formula; symmetry; system; theory; result
Ag2Ca3; P4/mbm; (100) facet, 12.0 Å slab; PBEsol; work function 2.98 eV
Ce2N2Se; P-3m1; -; r2SCAN; formation energy -1.90 eV/atom